{"compound": "Pm-3m RuAl(110) on R-3m KPrTe2(10-14), fit 2", "method": "r²SCAN+rVV10", "shortest film–substrate distance [Å]": 2.64, "interfacial dipole shift [eV]": 1.13}
{"compound": "CsCuO(100)/tetragonal HfO2(100) junction, fit 3", "method": "r²SCAN+rVV10 with HSE06 band edges", "valence band offset Ev(CsCuO) − Ev(HfO2) [eV]": 2.88, "conduction band offset Ec(CsCuO) − Ec(HfO2) [eV]": -1.24}
{"compound": "SiC(110) [F-43m] deposited on BeO(11-20)", "method": "r²SCAN+rVV10", "work of separation per unit area [J m⁻²]": 0.748, "shortest film–substrate distance [Å]": 1.68, "interfacial dipole shift [eV]": 1.43}
{"compound": "Au(111)/HfO2(111) (baddeleyite structure)", "experimental value": "Au on HfO2: Schottky barrier for electrons 3.7 eV (ALD film on (100) Si, internal photoemission)", "method": "r²SCAN+rVV10 with HSE06 band edges", "φBn [eV]": 2.39}
{"compound": "OsP2(001) deposited on LaYO3(110)", "method": "r²SCAN+rVV10", "work of separation per unit area [J m⁻²]": 1.51, "shortest film–substrate distance [Å]": 1.68, "interfacial dipole shift [eV]": 2.70}
{"compound": "HfS2(0001)/RbDyO2(0001) junction", "method": "r²SCAN+rVV10 with HSE06 band edges", "remark": "4f levels left out", "valence band offset Ev(HfS2) − Ev(RbDyO2) [eV]": -0.382, "conduction band offset Ec(HfS2) − Ec(RbDyO2) [eV]": -3.57}
{"compound": "PdHg(101)/RuSb2(110) interface, fit 2", "method": "r²SCAN+rVV10 with HSE06 band edges", "remark": "this method failed a lab check: a barrier's change between two metals on one substrate", "φBn [eV]": -0.0449, "φBp [eV]": 0.566}
{"compound": "monoclinic MoO2(010)/Li2S(110) interface, fit 2", "method": "r²SCAN+rVV10 with HSE06 band edges", "remark": "this method failed a lab check: a barrier's change between two metals on one substrate", "φBn [eV]": 2.42, "φBp [eV]": 1.90}